DFT results

Within r²SCAN, a (101)-oriented Cr$_2$CoB$_2$ surface (space group P4/mbm) (t$_{film}$ = 5.2 Å) is found to have a DOS near E$_F$ (about ±0.2 eV) of 0.553 states/eV per atom, a near-E$_F$ spin polarization of 46.99 % and a max. atomic spin moment m$_s$ of 3.124 Bohr magnetons.
Within HSE06, a (11$\bar{2}$0)-oriented Y$_2$CS surface (space group P6$_3$/mmc) (t$_{film}$ = 3.7 Å) is found to have an ionisation energy of 3.56 eV.
Within DD-r2SCANH, the neutral hafnium self-interstitial in Li$_2$CaHfF$_8$ (space group I$\bar{4}$) (24-atom supercell) is found to have a calculated largest spacing between adjacent energy levels near the Fermi level of 5.653 eV, a calculated energy of the lowest unoccupied state relative to the highest occupied state of 4.268 eV, a total magnetization of the cell of 2 Bohr magnetons and a max. atomic spin moment m$_s$ of 0.263 Bohr magnetons.
a (101)-oriented Nb$_8$Ru surface (space group I4/mmm) (t$_{film}$ = 12.3 Å) was studied in r²SCAN, where its DOS near E$_F$ (about ±0.2 eV) equals 0.915 states/eV per atom.
A tantalum atom occupying a niobium lattice site (site 2 of 3) in Nb$_3$WSeTe$_7$ (space group Cm) (1/9 substitution) was studied in HSEsol, where its DOS near E$_F$ (about ±0.4 eV) equals 0.509 states/eV per atom.
Within optPBE-vdW, the neutral gallium self-interstitial in La$_2$PtZn$_3$Ga$_4$ (space group P$\bar{4}$m2) (30-atom cell, μ$_i$ = μ$_i$(pure element)) (remark: doubtful: it includes the strain energy of another functional's geometry) is found to have a formation energy E$_f$ of 2.02 eV.
a (110)-oriented L21 ZrCu$_2$In surface (t$_{film}$ = 4.5 Å) was studied in HSE06, where its DOS near E$_F$ (about ±0.2 eV) equals 0.557 states/eV per atom.
Within PET-OMAD-S (machine-learned potential), a (010)-oriented K$_2$Ag$_2$GeSe$_4$ surface (space group Fddd) (t$_{film}$ = 10.2 Å) is found to have a surface energy per unit area of 0.24 J/m2.